{"formula": "Nd2O3", "sg": "P-3m1", "case": "+1.5% biaxial strain in the (0001) plane", "xc": "PBE", "net magnetic moment μ [μB/atom]": 1.20}